1. W₃MoO₁₂ (P4mm): PET-MAD-S 1.6 (machine-learned potential) volume 14.0 Å³ per atom